First-principles data

r²SCAN+rVV10 with HSE06 band edges predicts that the hexagonal PtSb(10-10)/rock-salt LiH(100) interface (remark: this method failed a lab check: a barrier's change between two metals on one substrate) has a Schottky barrier Φn of 3.07 eV and a Schottky barrier Φp of 0.896 eV.

r²SCAN+rVV10 with HSE06 band edges predicts that the tetragonal TiAlN2(001) [rock salt (100)]/cubic MgAl2O4(100) interface (remark: this method failed a lab check: a barrier's change between two metals on one substrate) has a Schottky barrier Φn of 2.22 eV and a Schottky barrier Φp of 5.05 eV.